Computed values

[PET-OMAD-S (machine-learned potential)] InSe [I4/mcm]: atomic volume = 26.4 A^3/atom